{"compound": "HfPtS4", "space_group": "P2/m", "system": "sheet, 2 layers", "method": "PBE0@PBE", "electron affinity χ [eV]": 4.67}
{"compound": "MgZn3O4", "space_group": "R3m", "system": "(11-20) surface, 6.4 Å film", "method": "PBEsol", "electron affinity χ [eV]": 4.08}